When interstitial H near the interface of SiO2 on relaxed Si0.25Ge0.75(001) (Si₀.₂₅Ge₀.₇₅ side of interface 1, 0.4 Å in, coordinated by 2 Si when charged +1 and by 1 Si when charged -1) is calculated with HISS (remark: one site in one model; shallow levels aren't counted; its rebonding leaves an atom further out short of a bond), the stable defect charge at E_F − E_V = 0, with E_V that of Si₀.₂₅Ge₀.₇₅ is 1 e and the stable charge state for the Fermi level at the Si₀.₂₅Ge₀.₇₅ conduction band minimum is -1 e.